## amorphous In-Ga-Zn-O (In:Ga:Zn = 2:1:2), O atom (bonded to 1 In, 1 Ga and 2 Zn at 1.91 to 2.33 Å), quenched sample no. 5, free of defects
HSE06 on r2SCAN geometries results
remark: such values missed their lab check; a learned potential made the glass
NQCC C_Q for ¹⁷O: 1.95 MHz

## amorphous Ga-Zn mixed oxide with a molar Ga-to-Zn ratio of 1:5, O atom (bonded to 4 Zn at 1.94 to 2.07 Å), quenched sample no. 4, free of defects
HSE06 on r2SCAN geometries results
remark: such values missed their lab check; a learned potential made the glass
NQCC C_Q for ¹⁷O: -1.67 MHz

## amorphous In-Ga-Zn oxide (In:Ga:Zn = 1:4:1), O atom (bonded to 2 Ga and 1 Zn; 2.88 Å from the defect) at an O vacancy holding two H (charge 0; as two H on metals; the missing O was bonded to 3 Ga; nearest metals Ga at 2.1 Å, Ga at 2.3 Å, Ga at 2.9 Å, Zn at 3.0 Å and Ga at 3.2 Å)
DFT-r2SCAN results
remark: such values missed their lab check; a learned potential made the glass; includes a lasting rearrangement of the glass
NQCC C_Q for ¹⁷O: 5.42 MHz
asymmetry parameter of the nuclear quadrupole interaction: 0.36

## amorphous In-Ga-Zn-O (In:Ga:Zn = 2:1:1), O atom (bonded to 1 In, 1 Ga and 2 Zn; 3.26 Å from the defect) at an O vacancy with one H 2.6 Å away (charge -1; as H on metal; the missing O was bonded to 2 In and 2 Zn; the metals nearest to the vacant site are Zn at 1.6 Å, In at 1.9 Å, In at 2.1 Å, Zn at 2.5 Å and Zn at 3.5 Å)
DFT-r2SCAN results
remark: such values missed their lab check; a learned potential made the glass; metals trap two of the electrons, and in HSE06 such forms are almost never as stable as charge +1
NQCC C_Q for ¹⁷O: -1.42 MHz
asymmetry parameter of the nuclear quadrupole interaction: 0.41